DFT results

IOPm (space group No. 129) | r2SCAN+rVV10 | density of states effective mass for electrons: 4.6 m_0 | CB effective density of states at room temperature: 2.5e+20 cm⁻³ | energy difference between the first and second conduction bands: 0.00 eV | effective hole mass: 0.84 m_0 | m*$_{DOS}$,h: 4.1 m_0 | valence band effective density of states N$_{v}$ at room temperature: 2.1e+20 cm⁻³
C$_{10}$H$_{14}$CdN$_{4}$O$_{4}$ (space group No. 2) | r2SCAN+rVV10 | bulk modulus B$_{0}$: 14 GPa
Ag$_{3}$Ga$_{2}$La$_{4}$ (space group No. 164) | r²SCAN | absorption cross section per unit volume of a small sphere in water from 400 to 700 nm: 21 μm²/μm³ | absorption cross section per unit volume of a small sphere in water from 700 to 1350 nm: 5.1 μm²/μm³
MnRh4Al5 (space group P4/mmm) | r²SCAN (remark: metallic, and in good metals electrons carry most of the heat) | ratio of bulk to shear moduli (K/G): 1.69 | longitudinal acoustic velocity: 6.48 km s⁻¹ | transverse speed of sound: 3.73 km s⁻¹ | average sound velocity: 4.14 km s⁻¹ | Debye temperature: 520 K | theoretical minimum κ$_{L}$: 1.4 W/mK
HfNpS$_{4}$ (space group No. 12) | r2SCAN+rVV10 | magnetization M: 0.0 μB/atom
ZnAl7 (space group Fm-3m) | r²SCAN | elastic shear modulus: 45.8 GPa | Young's modulus: 118 GPa | transverse contraction ratio: 0.29 | density ρ: 3.35 g/cm³ | bulk modulus under hydrostatic loading: 92.1 GPa | elastic anisotropy index Aᵁ: 0.03
Cl$_{8}$K$_{2}$MnTl (space group No. 2) | r2SCAN+U+rVV10 | mean atomic volume: 28 Å³/atom
glaserite-type Cs$_{3}$Mo$_{2}$NaO$_{8}$ | r²SCAN | magnitude of the Mo quadrupole coupling constant: 1.18 MHz | highest pure quadrupole resonance frequency of molybdenum: 0.354 MHz
AgAu$_{6}$Pd (space group No. 123) | r²SCAN | enthalpy of formation: -0.1 eV per atom
Au$_{5}$La$_{3}$Zn$_{6}$ (space group No. 71) | r²SCAN | calculated E$_{gap}$: 0.0 eV
α-K$_{2}$Te$_{2}$ | HSE | calculated min. direct gap: 1.70 eV | calculated band-gap energy (incl. SOC): 0.71 eV | calculated minimum direct band gap with spin-orbit coupling: 1.49 eV
PuS$_{4}$Tl$_{4}$ (space group No. 12) | r2SCAN+rVV10 | opposite-spin valence band edge below the VBM: 0.23 eV | conduction band edge splitting ΔE$_{c}$ between spin channels: 1.05 eV
InMn$_{4}$N$_{2}$Zn (space group No. 187) | r²SCAN | magnitude of the In quadrupole coupling constant: 271 MHz | highest pure quadrupole resonance frequency of indium: 45.1 MHz | zz component of the N electric-field-gradient tensor in its principal axis system: 0.42 ×10²¹ V/m² | asymmetry parameter η of the N EFG tensor: 0.18 | magnitude of the N quadrupole coupling constant: 0.208 MHz | highest pure quadrupole resonance frequency of nitrogen: 0.165 MHz
HfRa$_{2}$S$_{2}$Se$_{2}$ (space group No. 139) | r2SCAN+rVV10 | distance to the convex hull: 0.0 meV atom⁻¹ | E$_{coh}$: 5.26 eV per atom | density ρ: 6.81 g/cm³ | ΔE$_{f}$ with SOC: -2.170 eV per atom
FrNaCl2 (space group P4/nmm) | r2SCAN+rVV10 | average partial charge on francium by Bader partitioning: 0.87 e | average partial charge on sodium by Bader partitioning: 0.87 e | average partial charge on chlorine by Bader partitioning: -0.87 e
GaPO$_{4}$·H$_{2}$O (space group No. 15) | HSE | calculated min. direct gap: 6.39 eV | calculated band-gap energy (incl. SOC): 6.39 eV